Relaxed structures from a DFT study of TiCp(NMe2)3 adsorbed on bare C54-TiSi2(001)

They can include metastable forms and reference structures, such as a clean host or a free molecule. Learned potentials proposed many of the starting structures, and made any amorphous part.

A slab (11 C, 23 H, 3 N, 64 Si and 33 Ti atoms), relaxed in r2SCAN+rVV10 with the first 48 atoms held:
134
Lattice="12.5473 0 0 -1.763 12.492 0 0 0 30" pbc="T T F"
Si 4.962 0.254 5
Ti 2.242 0.781 5
Si 12.07 1.307 5
Si 9.447 1.816 5
Ti 6.727 2.342 5
Si 4.008 2.869 5
Si 1.384 3.377 5
Ti 11.212 3.904 5
Si 8.493 4.43 5
Si 5.869 4.939 5
Ti 3.15 5.465 5
Si 0.43 5.992 5
Si 10.354 6.5 5
Ti 7.635 7.027 5
Si 4.915 7.553 5
Si 2.292 8.062 5
Ti -0.428 8.588 5
Si 9.4 9.115 5
Si 6.776 9.623 5
Ti 4.057 10.15 5
Si 1.337 10.676 5
Si -1.286 11.184 5
Ti 8.542 11.711 5
Si 5.822 12.238 5
Ti 0 0 7.127
Si 9.828 0.527 7.127
Si 7.204 1.035 7.127
Ti 4.485 1.562 7.127
Si 1.765 2.088 7.127
Si 11.689 2.596 7.127
Ti 8.97 3.123 7.127
Si 6.25 3.65 7.127
Si 3.627 4.158 7.127
Ti 0.907 4.684 7.127
Si 10.735 5.211 7.127
Si 8.112 5.719 7.127
Ti 5.392 6.246 7.127
Si 2.673 6.773 7.127
Si 0.049 7.281 7.127
Ti 9.877 7.808 7.127
Si 7.157 8.334 7.127
Si 4.534 8.842 7.127
Ti 1.815 9.369 7.127
Si -0.905 9.896 7.127
Si 9.019 10.404 7.127
Ti 6.299 10.931 7.127
Si 3.58 11.457 7.127
Si 0.956 11.965 7.127
Si 3.588 0.492 9.245
Ti 10.728 1.553 9.236
Si 5.365 2.611 9.244
Ti 7.192 4.66 9.238
Si 4.54 5.154 9.202
Si 8.868 6.736 9.212
Si 5.451 9.843 9.247
Si 7.228 11.95 9.238
Si 0.952 0.984 9.288
Si 7.996 2.125 9.271
Si 0.027 3.638 9.259
Si 9.871 4.116 9.283
Si 6.364 7.221 9.349
Ti 3.643 7.841 9.268
Si 10.954 8.868 9.286
Si 2.705 10.426 9.293
Ti 0.042 10.915 9.269
Si 9.85 11.49 9.284
Ti 4.546 12.489 9.273
Ti 2.65 3.145 9.384
Si 1.676 5.896 9.428
Ti 11.607 6.234 9.356
Si 0.908 8.308 9.366
Ti 8.136 9.314 9.398
Si 3.509 6.093 11.063
Si 10.006 7.735 11.138
Ti 8.371 0.775 11.337
Si 5.753 1.469 11.297
Si 3.167 1.569 11.347
Si 11.651 4.482 11.308
Si 3.194 9.321 11.344
Si 5.081 11 11.294
Si 11.143 0.318 11.426
Ti 0.413 2.252 11.409
Ti 4.73 3.866 11.405
Ti 9.2 5.367 11.358
Ti 5.787 8.492 11.411
Ti 10.277 10.268 11.436
Si 7.625 10.911 11.422
Si -0.391 12.263 11.408
Si 10.152 2.642 11.516
Si 7.443 3.385 11.47
Si 6.516 5.716 11.498
Ti 2.409 11.749 11.545
Si 0.371 10.029 11.701
Ti 1.31 5.309 12.141
Si 8.2 8.787 12.214
Si 2.48 3.27 12.601
H -0.589 7.522 12.881
H 2.064 7.887 12.882
H 4.448 7.584 13.221
C 0.131 6.892 13.378
C 1.513 7.154 13.483
H 5.646 8.889 13.663
N 2.553 11.807 13.772
Ti 2.068 9.82 13.858
H 5.853 0.746 14.042
C -0.124 5.666 14.037
C 4.794 8.255 14.02
H 4.655 11.557 13.954
H 0.555 12.482 14.058
H 11.457 5.201 14.17
C 2.116 6.107 14.225
H 3.554 1.219 14.311
C 3.859 12.202 14.324
H -0.749 10.868 14.421
C 3.318 0.159 14.454
H 3.165 6.003 14.453
N 3.714 9.05 14.534
C 1.1 5.192 14.569
H 5.244 7.609 14.786
H 11.218 9.285 14.953
H 1.23 4.284 15.137
N 0.738 9.611 15.241
C -0.626 10.101 15.185
H 3.846 12.157 15.42
H 1.549 12.437 15.531
C 4.008 9.484 15.893
H 4.94 10.063 15.94
H 0.126 7.805 16.137
H -0.924 10.528 16.154
H 1.842 8.165 16.31
C 0.852 8.616 16.291
H 3.205 10.114 16.286
H 4.116 8.623 16.568
H 0.648 9.062 17.276

A slab (11 C, 23 H, 3 N, 64 Si and 33 Ti atoms), relaxed in r2SCAN+rVV10 with the first 48 atoms held:
134
Lattice="12.5473 0 0 -1.763 12.492 0 0 0 30" pbc="T T F"
Si 4.962 0.254 5
Ti 2.242 0.781 5
Si 12.07 1.307 5
Si 9.447 1.816 5
Ti 6.727 2.342 5
Si 4.008 2.869 5
Si 1.384 3.377 5
Ti 11.212 3.904 5
Si 8.493 4.43 5
Si 5.869 4.939 5
Ti 3.15 5.465 5
Si 0.43 5.992 5
Si 10.354 6.5 5
Ti 7.635 7.027 5
Si 4.915 7.553 5
Si 2.292 8.062 5
Ti -0.428 8.588 5
Si 9.4 9.115 5
Si 6.776 9.623 5
Ti 4.057 10.15 5
Si 1.337 10.676 5
Si -1.286 11.184 5
Ti 8.542 11.711 5
Si 5.822 12.238 5
Ti 0 0 7.127
Si 9.828 0.527 7.127
Si 7.204 1.035 7.127
Ti 4.485 1.562 7.127
Si 1.765 2.088 7.127
Si 11.689 2.596 7.127
Ti 8.97 3.123 7.127
Si 6.25 3.65 7.127
Si 3.627 4.158 7.127
Ti 0.907 4.684 7.127
Si 10.735 5.211 7.127
Si 8.112 5.719 7.127
Ti 5.392 6.246 7.127
Si 2.673 6.773 7.127
Si 0.049 7.281 7.127
Ti 9.877 7.808 7.127
Si 7.157 8.334 7.127
Si 4.534 8.842 7.127
Ti 1.815 9.369 7.127
Si -0.905 9.896 7.127
Si 9.019 10.404 7.127
Ti 6.299 10.931 7.127
Si 3.58 11.457 7.127
Si 0.956 11.965 7.127
Si 3.609 0.463 9.224
Ti 10.774 1.568 9.234
Si 1.824 5.738 9.236
Ti 3.611 7.795 9.233
Si 10.786 8.891 9.224
Ti 0.024 10.933 9.235
Si 7.199 12.014 9.223
Si 0.949 0.983 9.277
Si 8.005 2.138 9.277
Si 5.381 2.644 9.337
Ti 2.668 3.109 9.323
Si -0.02 3.642 9.257
Si 9.9 4.14 9.322
Ti 7.179 4.686 9.306
Ti -0.866 6.243 9.335
Si 8.956 6.736 9.32
Si 0.891 8.388 9.272
Ti 8.107 9.37 9.312
Si 5.401 9.85 9.312
Si 2.787 10.35 9.27
Si 9.846 11.501 9.274
Ti 4.52 12.475 9.278
Si 4.456 5.19 9.399
Si 6.323 7.254 9.38
Si 3.176 1.537 11.299
Si 2.194 4.661 11.33
Si 11.227 7.819 11.312
Si 7.629 10.904 11.267
Si 11.184 0.348 11.44
Ti 8.479 0.821 11.383
Si 5.771 1.346 11.37
Ti 0.492 2.289 11.35
Si 10.341 2.775 11.413
Si 7.717 3.342 11.406
Si -0.312 4.757 11.394
Ti 1.304 7.077 11.354
Si 8.678 7.982 11.403
Si 3.153 9.05 11.38
Si 0.49 9.741 11.441
Ti 10.313 10.218 11.352
Si 5.053 11.107 11.39
Ti 2.365 11.648 11.384
Si 3.999 6.625 11.478
Si -0.351 12.136 11.458
Ti 9.505 5.485 11.6
Si 6.692 5.884 11.563
Ti 5.966 8.584 11.63
Ti 4.63 3.739 11.9
N 9.621 5.95 13.675
Ti 7.695 6.839 13.669
N 6.541 8.705 13.735
H 8.24 9.973 13.748
H 2.83 1.954 13.932
C 3.585 2.725 13.889
C 3.348 4.126 13.935
H 5.484 1.566 14.009
C 4.985 2.52 13.962
C 5.604 3.782 14.032
H 9.508 3.871 14.05
H 2.381 4.601 14.007
C 4.599 4.776 14.037
H 11.112 7.458 13.985
H 6.703 10.81 14.008
H 6.663 3.948 14.058
H 4.76 5.834 14.142
H 4.635 7.841 14.12
H 9.483 8.02 14.162
C 7.259 9.887 14.224
H 11.1 4.586 14.338
H 4.701 9.59 14.323
C 10.02 4.756 14.432
C 10.129 7.131 14.355
C 5.262 8.658 14.476
H 7.413 9.858 15.31
H 10.169 6.982 15.438
H 9.781 4.868 15.493
H 7.654 4.213 15.581
N 7.362 6.321 15.556
H 5.418 8.535 15.552
C 7.367 5.033 16.231
H 7.4 8.333 16.201
H 6.376 4.798 16.646
C 7.348 7.326 16.602
H 8.076 5.04 17.072
H 6.443 7.255 17.226
H 8.207 7.197 17.279

A slab (64 Si and 32 Ti atoms), relaxed in r2SCAN+rVV10 with the first 48 atoms held:
96
Lattice="12.5473 0 0 -1.763 12.492 0 0 0 23" pbc="T T F"
Si 4.962 0.254 5
Ti 2.242 0.781 5
Si 12.07 1.307 5
Si 9.447 1.816 5
Ti 6.727 2.342 5
Si 4.008 2.869 5
Si 1.384 3.377 5
Ti 11.212 3.904 5
Si 8.493 4.43 5
Si 5.869 4.939 5
Ti 3.15 5.465 5
Si 0.43 5.992 5
Si 10.354 6.5 5
Ti 7.635 7.027 5
Si 4.915 7.553 5
Si 2.292 8.062 5
Ti -0.428 8.588 5
Si 9.4 9.115 5
Si 6.776 9.623 5
Ti 4.057 10.15 5
Si 1.337 10.676 5
Si -1.286 11.184 5
Ti 8.542 11.711 5
Si 5.822 12.238 5
Ti 0 0 7.127
Si 9.828 0.527 7.127
Si 7.204 1.035 7.127
Ti 4.485 1.562 7.127
Si 1.765 2.088 7.127
Si 11.689 2.596 7.127
Ti 8.97 3.123 7.127
Si 6.25 3.65 7.127
Si 3.627 4.158 7.127
Ti 0.907 4.684 7.127
Si 10.735 5.211 7.127
Si 8.112 5.719 7.127
Ti 5.392 6.246 7.127
Si 2.673 6.773 7.127
Si 0.049 7.281 7.127
Ti 9.877 7.808 7.127
Si 7.157 8.334 7.127
Si 4.534 8.842 7.127
Ti 1.815 9.369 7.127
Si -0.905 9.896 7.127
Si 9.019 10.404 7.127
Ti 6.299 10.931 7.127
Si 3.58 11.457 7.127
Si 0.956 11.965 7.127
Si 1.757 5.796 9.122
Si 3.572 0.516 9.245
Si 9.891 4.163 9.228
Si 8.911 6.753 9.244
Si 2.759 10.402 9.233
Ti 0.057 10.927 9.246
Ti 6.301 0.001 9.257
Si 0.958 1.001 9.315
Ti 10.754 1.56 9.285
Si 8.036 2.116 9.259
Si 5.406 2.588 9.297
Si 0.015 3.692 9.288
Ti 7.183 4.676 9.267
Ti 11.639 6.274 9.325
Ti 3.643 7.795 9.324
Si 10.937 8.875 9.262
Si 5.405 9.88 9.264
Si 9.86 11.459 9.274
Si 7.241 11.954 9.251
Ti 2.665 3.149 9.386
Si 4.339 5.236 9.378
Si 6.369 7.262 9.36
Ti 8.119 9.344 9.374
Si 0.924 8.304 9.452
Si 10.209 7.717 11.204
Si 10.245 3.003 11.32
Si 2.958 9.22 11.307
Si 11.364 0.216 11.39
Ti 8.54 0.832 11.36
Si 5.834 1.305 11.389
Si 3.256 1.564 11.423
Ti 0.458 2.366 11.419
Si 7.525 3.311 11.407
Si -0.481 4.782 11.373
Ti 9.338 5.389 11.359
Ti 5.847 8.651 11.416
Ti 10.365 10.229 11.437
Si 7.679 10.918 11.421
Si 5.02 11.138 11.359
Ti 2.354 11.688 11.378
Si -0.307 12.203 11.439
Ti 4.867 3.852 11.453
Ti 2.15 5.556 11.454
Si 4.484 6.505 11.603
Si 0.422 9.824 11.575
Si 6.776 5.678 11.659
Si 8.274 8.742 12.106
Si 2.546 3.398 12.49

The free adsorbate (11 C, 23 H, 3 N and 1 Ti atoms), relaxed in r2SCAN+rVV10:
38
pbc="F F F"
Ti -0.096 -0.22 -0.246
C 0.126 -2.444 -1.212
C 0.362 -1.519 -2.259
C -0.833 -0.807 -2.49
C -1.802 -1.274 -1.578
C -1.21 -2.293 -0.793
H 0.85 -3.124 -0.788
H 1.289 -1.374 -2.791
H -0.966 -0.017 -3.212
H -2.816 -0.914 -1.478
H -1.694 -2.838 0.002
C 2.077 0.198 1.668
N 1.727 -0.389 0.383
C 2.895 -1.04 -0.167
H 2.424 -0.571 2.375
H 1.226 0.715 2.107
H 2.9 0.92 1.556
H 2.684 -1.511 -1.122
H 3.283 -1.81 0.519
H 3.711 -0.317 -0.321
C 0.826 2.605 -0.66
N -0.228 1.621 -0.791
C -1.374 2.198 -1.456
H 1.7 2.173 -0.176
H 0.49 3.469 -0.067
H 1.134 2.992 -1.643
H -1.737 3.084 -0.914
H -2.2 1.489 -1.514
H -1.131 2.528 -2.479
C -1.895 0.934 1.921
N -1.053 -0.127 1.425
C -1.073 -1.268 2.312
H -1.844 1.801 1.264
H -1.582 1.248 2.929
H -2.948 0.62 2.001
H -2.073 -1.723 2.388
H -0.374 -2.037 1.977
H -0.775 -0.975 3.33

A slab (11 C, 23 H, 3 N, 64 Si and 33 Ti atoms), relaxed in rev-vdW-DF2 with the first 48 atoms held:
134
Lattice="12.6175 0 0 -1.7729 12.5619 0 0 0 30.168" pbc="T T F"
Si 4.99 0.255 5.028
Ti 2.255 0.785 5.028
Si 12.138 1.314 5.028
Si 9.5 1.826 5.028
Ti 6.765 2.355 5.028
Si 4.03 2.885 5.028
Si 1.392 3.396 5.028
Ti 11.275 3.926 5.028
Si 8.541 4.455 5.028
Si 5.902 4.967 5.028
Ti 3.168 5.496 5.028
Si 0.432 6.026 5.028
Si 10.412 6.536 5.028
Ti 7.678 7.066 5.028
Si 4.942 7.595 5.028
Si 2.305 8.107 5.028
Ti -0.43 8.636 5.028
Si 9.453 9.166 5.028
Si 6.814 9.677 5.028
Ti 4.08 10.207 5.028
Si 1.344 10.736 5.028
Si -1.293 11.247 5.028
Ti 8.59 11.777 5.028
Si 5.855 12.306 5.028
Ti 0 0 7.167
Si 9.883 0.53 7.167
Si 7.244 1.041 7.167
Ti 4.51 1.571 7.167
Si 1.775 2.1 7.167
Si 11.755 2.611 7.167
Ti 9.02 3.141 7.167
Si 6.285 3.67 7.167
Si 3.647 4.181 7.167
Ti 0.912 4.71 7.167
Si 10.795 5.24 7.167
Si 8.157 5.751 7.167
Ti 5.422 6.281 7.167
Si 2.688 6.811 7.167
Si 0.049 7.322 7.167
Ti 9.932 7.852 7.167
Si 7.197 8.381 7.167
Si 4.559 8.892 7.167
Ti 1.825 9.421 7.167
Si -0.91 9.951 7.167
Si 9.069 10.462 7.167
Ti 6.334 10.992 7.167
Si 3.6 11.521 7.167
Si 0.961 12.032 7.167
Ti 6.344 0.001 9.321
Si 3.614 0.492 9.293
Si 0.947 0.988 9.336
Ti 10.791 1.558 9.281
Si 8.048 2.143 9.318
Si 5.387 2.625 9.301
Si 0.028 3.668 9.31
Si 9.919 4.132 9.322
Ti 7.226 4.697 9.294
Si 4.539 5.202 9.256
Si 8.923 6.785 9.276
Ti 3.66 7.893 9.319
Si 10.998 8.911 9.341
Si 5.483 9.91 9.301
Si 2.704 10.483 9.345
Ti 0.039 10.975 9.314
Si 9.91 11.55 9.333
Si 7.26 12.023 9.287
Ti 2.66 3.163 9.43
Ti 11.677 6.269 9.397
Si 6.4 7.272 9.39
Si 0.913 8.345 9.427
Ti 8.176 9.374 9.441
Si 1.712 5.892 9.514
Si 3.637 6.202 11.179
Si 10.089 7.755 11.245
Ti 8.436 0.795 11.393
Si 5.793 1.47 11.37
Si 3.186 1.58 11.404
Si 11.791 4.568 11.384
Ti 9.269 5.37 11.399
Si 3.207 9.383 11.412
Si 5.106 11.082 11.363
Si 11.244 0.332 11.493
Ti 0.429 2.286 11.452
Si 10.217 2.724 11.519
Si 7.461 3.429 11.548
Ti 4.754 3.899 11.454
Si 6.532 5.811 11.545
Ti 5.787 8.54 11.461
Ti 10.334 10.307 11.481
Si 7.693 10.998 11.489
Si -0.402 12.324 11.472
Ti 2.408 11.818 11.597
Si 0.371 10.058 11.742
Ti 1.41 5.355 12.208
Si 8.213 8.826 12.239
Si 2.509 3.28 12.68
H 2.074 7.966 12.928
H -0.576 7.511 12.963
H 4.502 7.688 13.296
C 0.177 6.901 13.456
C 1.555 7.21 13.544
H 5.673 9.038 13.729
N 2.533 11.904 13.833
Ti 2.066 9.901 13.915
H 4.649 11.679 14.002
H 5.83 0.802 14.106
C -0.03 5.659 14.115
C 4.832 8.381 14.097
H 0.515 12.558 14.11
H 11.632 5.16 14.261
C 2.206 6.177 14.277
H 3.519 1.25 14.368
H -0.777 10.933 14.408
C 3.838 12.315 14.384
C 3.294 0.178 14.512
H 3.267 6.109 14.502
C 1.221 5.223 14.632
N 3.726 9.152 14.605
H 5.3 7.745 14.874
H 11.24 9.354 14.975
H 1.387 4.318 15.212
C -0.666 10.177 15.197
N 0.699 9.68 15.277
H 3.832 12.262 15.489
H 1.513 12.529 15.599
C 3.987 9.571 15.981
H 4.92 10.162 16.057
H 0.057 7.887 16.203
H -0.975 10.633 16.159
C 0.799 8.697 16.346
H 1.791 8.23 16.375
H 3.165 10.194 16.368
H 4.089 8.695 16.652
H 0.598 9.163 17.331

A slab (11 C, 23 H, 3 N, 64 Si and 33 Ti atoms), relaxed in vdW-DF2 with the first 48 atoms held:
134
Lattice="12.8861 0 0 -1.8106 12.8293 0 0 0 30.81" pbc="T T F"
Si 5.096 0.261 5.135
Ti 2.303 0.802 5.135
Si 12.396 1.342 5.135
Si 9.702 1.865 5.135
Ti 6.909 2.405 5.135
Si 4.116 2.946 5.135
Si 1.421 3.468 5.135
Ti 11.515 4.009 5.135
Si 8.722 4.55 5.135
Si 6.028 5.072 5.135
Ti 3.235 5.613 5.135
Si 0.442 6.154 5.135
Si 10.634 6.676 5.135
Ti 7.841 7.217 5.135
Si 5.048 7.757 5.135
Si 2.354 8.28 5.135
Ti -0.44 8.82 5.135
Si 9.654 9.361 5.135
Si 6.959 9.883 5.135
Ti 4.166 10.424 5.135
Si 1.373 10.964 5.135
Si -1.321 11.486 5.135
Ti 8.773 12.027 5.135
Si 5.979 12.568 5.135
Ti 0 0 7.319
Si 10.093 0.541 7.319
Si 7.399 1.063 7.319
Ti 4.606 1.604 7.319
Si 1.813 2.144 7.319
Si 12.005 2.666 7.319
Ti 9.212 3.207 7.319
Si 6.419 3.749 7.319
Si 3.725 4.27 7.319
Ti 0.931 4.811 7.319
Si 11.025 5.352 7.319
Si 8.331 5.873 7.319
Ti 5.538 6.415 7.319
Si 2.745 6.956 7.319
Si 0.05 7.478 7.319
Ti 10.144 8.019 7.319
Si 7.35 8.559 7.319
Si 4.656 9.081 7.319
Ti 1.864 9.622 7.319
Si -0.929 10.163 7.319
Si 9.262 10.685 7.319
Ti 6.469 11.226 7.319
Si 3.677 11.766 7.319
Si 0.982 12.288 7.319
Si 10.03 4.351 9.439
Si 9.04 6.966 9.435
Si 3.705 0.477 9.49
Si 0.994 0.966 9.52
Si 8.276 2.222 9.546
Si 5.503 2.652 9.492
Ti 7.34 4.792 9.547
Si 4.672 5.301 9.463
Ti 11.883 6.426 9.535
Si 6.494 7.487 9.503
Ti 3.747 8.029 9.523
Si 0.877 8.487 9.505
Si 11.268 9.058 9.539
Si 5.609 10.144 9.452
Ti 0.051 11.174 9.53
Si 10.115 11.792 9.479
Si 7.457 12.261 9.497
Ti 4.672 12.818 9.518
Ti 11.056 1.626 9.578
Ti 2.732 3.2 9.599
Si 0.13 3.762 9.561
Ti 8.329 9.603 9.606
Si 2.712 10.568 9.649
Si 1.58 6.072 9.663
Si 3.33 6.086 11.27
Si 10.13 7.984 11.436
Si 11.487 4.162 11.468
Ti 8.627 0.792 11.585
Si 5.875 1.498 11.589
Si 3.25 1.582 11.627
Ti 4.875 3.956 11.646
Ti 9.332 5.592 11.555
Ti 6.057 8.786 11.572
Ti 10.637 10.494 11.647
Si 5.219 11.257 11.55
Si 11.662 0.101 11.679
Ti 0.444 2.255 11.675
Si -0.407 12.608 11.75
Si 3.4 9.525 11.781
Si 7.849 11.214 11.774
Ti 2.483 12.041 11.823
Si 7.66 3.26 11.883
Si 0.331 10.434 12.168
Ti 0.978 5.231 12.254
Si 6.876 5.411 12.332
Si 10.737 2.082 12.526
Si 8.445 9.135 12.697
Si 2.549 3.384 12.818
H -0.607 7.762 13.063
H 2.044 7.765 13.446
C -0.045 6.99 13.555
C 1.358 7.007 13.787
H 4.287 7.619 13.817
H 11.279 5.521 14.194
C -0.569 5.816 14.167
N 2.724 12.144 14.202
Ti 2.161 10.158 14.28
H 4.828 11.741 14.329
H 6.211 0.635 14.391
H 2.589 0.157 14.517
C 1.698 5.852 14.547
H 5.62 8.522 14.585
H 3.918 1.306 14.693
C 4.599 8.123 14.732
C 4.099 12.457 14.706
C 0.501 5.116 14.777
C 3.607 0.273 14.882
H 2.684 5.588 14.894
H -0.611 11.43 14.916
N 3.656 9.181 15.103
H 0.424 4.178 15.303
H -1.392 9.896 15.319
H 4.674 7.358 15.52
N 0.722 9.918 15.609
C -0.589 10.592 15.61
H 4.122 12.436 15.803
H 3.612 0.105 15.967
H -0.108 8.114 16.377
C 3.969 9.672 16.465
H 4.98 10.1 16.509
H 1.637 8.274 16.602
C 0.7 8.825 16.603
H -0.824 10.972 16.614
H 3.261 10.442 16.78
H 3.919 8.853 17.195
H 0.521 9.224 17.611

A slab (11 C, 23 H, 3 N, 64 Si and 33 Ti atoms), relaxed in optB88-vdW with the first 48 atoms held:
134
Lattice="12.6778 0 0 -1.7814 12.6219 0 0 0 30.312" pbc="T T F"
Si 5.014 0.257 5.052
Ti 2.265 0.789 5.052
Si 12.195 1.321 5.052
Si 9.545 1.835 5.052
Ti 6.797 2.366 5.052
Si 4.05 2.899 5.052
Si 1.398 3.412 5.052
Ti 11.329 3.945 5.052
Si 8.581 4.476 5.052
Si 5.93 4.99 5.052
Ti 3.183 5.522 5.052
Si 0.434 6.054 5.052
Si 10.462 6.568 5.052
Ti 7.714 7.1 5.052
Si 4.966 7.632 5.052
Si 2.316 8.146 5.052
Ti -0.433 8.677 5.052
Si 9.498 9.21 5.052
Si 6.847 9.723 5.052
Ti 4.099 10.256 5.052
Si 1.351 10.787 5.052
Si -1.299 11.3 5.052
Ti 8.631 11.833 5.052
Si 5.883 12.365 5.052
Ti 0 0 7.201
Si 9.93 0.532 7.201
Si 7.279 1.046 7.201
Ti 4.532 1.578 7.201
Si 1.783 2.11 7.201
Si 11.811 2.623 7.201
Ti 9.063 3.156 7.201
Si 6.315 3.688 7.201
Si 3.665 4.201 7.201
Ti 0.916 4.733 7.201
Si 10.847 5.265 7.201
Si 8.196 5.779 7.201
Ti 5.448 6.311 7.201
Si 2.701 6.843 7.201
Si 0.049 7.357 7.201
Ti 9.98 7.889 7.201
Si 7.231 8.421 7.201
Si 4.581 8.934 7.201
Ti 1.834 9.466 7.201
Si -0.914 9.999 7.201
Si 9.113 10.512 7.201
Ti 6.364 11.045 7.201
Si 3.617 11.576 7.201
Si 0.966 12.089 7.201
Si 8.949 6.863 9.241
Si 3.65 0.507 9.333
Si 5.429 2.617 9.333
Si 9.848 4.285 9.29
Si 4.586 5.227 9.324
Si 11.087 8.95 9.338
Si 5.509 9.94 9.34
Ti 0.062 11.022 9.344
Si 9.98 11.592 9.337
Si 7.342 12.029 9.339
Si 0.949 0.999 9.379
Si 8.155 2.115 9.387
Si 0.085 3.729 9.421
Ti 7.233 4.707 9.38
Si 1.554 5.95 9.434
Ti 11.675 6.321 9.404
Si 6.393 7.364 9.408
Ti 3.653 7.868 9.399
Si 2.742 10.482 9.414
Ti 4.608 12.593 9.378
Ti 10.878 1.61 9.456
Ti 2.686 3.208 9.46
Si 0.946 8.406 9.514
Ti 8.235 9.404 9.453
Si 3.16 5.791 11.15
Si 10.271 7.782 11.243
Si 11.161 4.081 11.261
Ti 8.496 0.67 11.436
Si 5.915 1.512 11.411
Si 3.216 1.627 11.447
Ti 8.959 5.625 11.386
Si 5.058 11.065 11.399
Si 11.421 0.074 11.528
Ti 0.429 2.256 11.518
Ti 4.987 3.884 11.503
Si 6.296 6.049 11.467
Ti 5.949 8.64 11.546
Si 3.112 9.282 11.508
Ti 10.478 10.309 11.468
Si 7.726 10.888 11.545
Si -0.361 12.365 11.504
Si 7.913 3.221 11.576
Ti 2.43 11.898 11.597
Si 0.454 10.085 11.764
Ti 0.69 5.216 12.01
Si 10.477 2.03 12.332
Si 8.423 8.778 12.335
Si 2.573 3.613 12.352
H -0.44 7.86 13.071
H 4.487 7.669 13.259
C -0.057 6.927 13.463
H 2.137 7.344 13.623
H 10.782 5.701 13.789
C -0.816 5.793 13.848
C 1.307 6.658 13.751
H 5.705 8.905 13.847
Ti 2.114 10.008 13.902
N 2.578 12.007 13.865
H 4.691 11.759 14.038
C 4.798 8.292 14.115
H 2.343 0.028 14.161
H 5.903 0.824 14.158
C 1.383 5.358 14.317
H 3.561 1.301 14.364
C 0.069 4.815 14.359
H -0.753 10.989 14.376
C 3.889 12.4 14.423
C 3.349 0.234 14.539
N 3.71 9.116 14.581
H -0.208 3.831 14.72
H 2.279 4.888 14.707
H 5.161 7.593 14.889
H 11.277 9.43 14.931
C -0.655 10.219 15.149
N 0.694 9.668 15.19
H 3.881 12.336 15.524
H 3.36 0.053 15.627
C 3.964 9.566 15.953
H 4.911 10.128 16.026
H 0.001 7.897 16.127
H -0.926 10.672 16.12
H 1.748 8.162 16.244
C 0.78 8.67 16.252
H 3.158 10.223 16.309
H 4.025 8.711 16.649
H 0.632 9.134 17.243

A slab (11 C, 23 H, 3 N, 64 Si and 33 Ti atoms), relaxed in rev-vdW-DF2 with the first 48 atoms held:
134
Lattice="12.6175 0 0 -1.7729 12.5619 0 0 0 30.168" pbc="T T F"
Si 4.99 0.255 5.028
Ti 2.255 0.785 5.028
Si 12.138 1.314 5.028
Si 9.5 1.826 5.028
Ti 6.765 2.355 5.028
Si 4.03 2.885 5.028
Si 1.392 3.396 5.028
Ti 11.275 3.926 5.028
Si 8.541 4.455 5.028
Si 5.902 4.967 5.028
Ti 3.168 5.496 5.028
Si 0.432 6.026 5.028
Si 10.412 6.536 5.028
Ti 7.678 7.066 5.028
Si 4.942 7.595 5.028
Si 2.305 8.107 5.028
Ti -0.43 8.636 5.028
Si 9.453 9.166 5.028
Si 6.814 9.677 5.028
Ti 4.08 10.207 5.028
Si 1.344 10.736 5.028
Si -1.293 11.247 5.028
Ti 8.59 11.777 5.028
Si 5.855 12.306 5.028
Ti 0 0 7.167
Si 9.883 0.53 7.167
Si 7.244 1.041 7.167
Ti 4.51 1.571 7.167
Si 1.775 2.1 7.167
Si 11.755 2.611 7.167
Ti 9.02 3.141 7.167
Si 6.285 3.67 7.167
Si 3.647 4.181 7.167
Ti 0.912 4.71 7.167
Si 10.795 5.24 7.167
Si 8.157 5.751 7.167
Ti 5.422 6.281 7.167
Si 2.688 6.811 7.167
Si 0.049 7.322 7.167
Ti 9.932 7.852 7.167
Si 7.197 8.381 7.167
Si 4.559 8.892 7.167
Ti 1.825 9.421 7.167
Si -0.91 9.951 7.167
Si 9.069 10.462 7.167
Ti 6.334 10.992 7.167
Si 3.6 11.521 7.167
Si 0.961 12.032 7.167
Si 3.634 0.474 9.277
Si 0.942 0.994 9.322
Ti 10.831 1.578 9.296
Si 8.058 2.153 9.331
Si -0.02 3.675 9.303
Si 1.832 5.766 9.285
Ti 3.634 7.837 9.29
Si 0.902 8.431 9.318
Si 10.845 8.929 9.274
Ti 8.15 9.424 9.35
Si 2.797 10.413 9.315
Ti 0.025 10.995 9.292
Si 9.908 11.559 9.322
Si 7.236 12.07 9.281
Ti 4.548 12.543 9.325
Si 5.409 2.652 9.399
Ti 2.68 3.127 9.367
Si 9.947 4.18 9.371
Ti 7.219 4.712 9.356
Si 4.492 5.213 9.446
Ti -0.868 6.279 9.37
Si 9.009 6.779 9.374
Si 6.353 7.288 9.431
Si 5.438 9.91 9.372
Si 7.679 10.937 11.345
Ti 8.544 0.823 11.437
Si 5.806 1.326 11.446
Si 3.18 1.564 11.362
Ti 0.475 2.318 11.395
Si 2.206 4.667 11.39
Ti 1.326 7.112 11.405
Si 11.28 7.82 11.37
Si 3.159 9.125 11.433
Ti 10.384 10.255 11.406
Ti 2.358 11.72 11.433
Si 11.288 0.314 11.491
Si 10.379 2.837 11.461
Si 7.739 3.362 11.492
Si -0.318 4.812 11.455
Si 4.038 6.618 11.53
Si 8.695 8.059 11.463
Si 0.503 9.763 11.491
Si 5.065 11.188 11.468
Si -0.395 12.235 11.512
Si 6.739 5.889 11.641
Ti 9.551 5.544 11.665
Ti 5.997 8.627 11.685
Ti 4.658 3.753 11.961
N 9.714 6.051 13.739
Ti 7.746 6.904 13.72
N 6.524 8.744 13.799
H 8.225 10.023 13.842
C 3.599 2.725 13.928
H 2.846 1.94 13.973
C 5.006 2.536 14.021
C 3.344 4.129 13.973
H 2.363 4.595 14.045
H 11.163 7.614 14.045
H 5.52 1.581 14.081
C 5.612 3.81 14.103
H 9.795 3.952 14.088
C 4.592 4.797 14.092
H 4.591 7.88 14.092
H 6.676 10.85 14.148
H 6.674 3.99 14.158
H 4.744 5.863 14.209
H 9.504 8.134 14.193
H 11.344 4.807 14.311
H 4.658 9.642 14.32
C 7.242 9.914 14.328
C 10.176 7.261 14.41
C 10.249 4.883 14.46
C 5.21 8.697 14.486
H 7.41 9.841 15.42
H 7.939 4.299 15.462
H 10.06 4.958 15.543
H 10.211 7.126 15.505
N 7.39 6.356 15.599
H 5.311 8.561 15.576
C 7.578 5.036 16.186
H 7.111 8.313 16.377
H 6.63 4.652 16.614
C 7.156 7.272 16.704
H 8.315 5.074 17.014
H 6.213 7.037 17.241
H 7.972 7.196 17.453
